Compound & Space group & Method & Result & lab value \\
\hline
Cu3Te3Tl & Fmmm & a learned potential, quasi-harmonic to first order, on a structure that the potential relaxed and DFT didn't & orientationally averaged coefficient of linear thermal expansion α at room temperature from a machine-learned interatomic potential 14.7 ppm/°C; MLIP-predicted mode-averaged Gruneisen parameter at room temperature 0.91; (∂P/∂T)_V at room temperature from a machine-learned interatomic potential 1.48 MPa/K; MLIP-predicted coefficient of thermal expansion αa at room temperature 20.1 ppm/°C; MLIP-predicted axial thermal expansion coefficient αb at room temperature 18.0 ppm/°C; MLIP-predicted c-axis CTE at room temperature 6.1 ppm/°C & - \\
lithium fluoroborate (LiBF4) & Cmcm & r2SCAN meta-GGA & formation enthalpy -3.2 eV per atom & LiBF4 (P3121): formation enthalpy -1838.4 kJ/mol, or -3.1756 eV/atom (298 K) \\
CsC4Bi & P-3m1 & DFT (PBEsol) & density 5.01 g/cc; N(EF) 0.16 per eV per atom & - \\
Se2Cl2 & P21/c & r²SCAN+D4 & Cl EFG Vzz 31.37 10²¹ V/m²; ηQ(Cl) 0.04; ³⁵Cl NQR frequency 31.00 MHz; ³⁵Cl NQCC 61.97 MHz & - \\